First-principles data

InGaPSb (space group Pmm2, No. 25) by HSE -> computed energy gap 0.54 eV
NiCuSb2 (space group P-3m1, No. 164) by rev-vdW-DF2 -> computed energy gap 0.00 eV